Computed values

Calculations on a Cl atom (bonded to Ta; Cl-Ta 2.35 Å; one of 4 alike) of intact adsorbed TaCl5 on α-cristobalite SiO<sub>2</sub>(101) slab with single (Q3) silanols at a coverage of 4.9 nm⁻² (coverage 0.61 per nm²) with PBEsol ΔSCF on r2SCAN+rVV10 geometries (remark: not checked against measurements) yield a Cl 2p3/2 chemical shift referenced to gas-phase TaCl<sub>5</sub>, mean of 5 Cl bonded to Ta of -1.24 eV.